Simulation summary

Q: What does r²SCAN give for HfFeIr2Co2AlGa (P-4m2) (periodic 1/1 multilayer)?
A: The net spin moment is 0.75 Bohr magnetons per atom.

Q: What does WC give for SrCuO2 (Cmcm) (remark: doubtful: it includes the strain energy of another functional's geometry)?
A: The heat of formation is -1.92 eV/atom.